DFT results

TaI5 (No. 62) by rev-vdW-DF2 -> shortest I-Ta distance 2.656 Å